DFT results

crystal & space group & system & functional & result \\
\hline
scheelite lutetium orthoniobate & - & - & DFT (PBEsol) & direction-averaged hole mass m_h (harmonic mean) 1.941 m0 \\
ZrSnSe2S2 & P-4 & - & rSCAN & direction-averaged hole mass m_h (harmonic mean) 1.520 m0 \\
In₂SeS & P2₁/m & - & MS-PBEl & direction-averaged hole mass m_h (harmonic mean) 0.291 m0 \\
stibnite-type bismuth trisulfide & - & ε_biax = +3% in the (100) plane & rev-vdW-DF2 & direction-averaged hole mass m_h (harmonic mean) 1.404 m0; strain-induced change in total energy 10.76 meV per atom; average in-plane stress (tensile positive) 2.233 GPa \\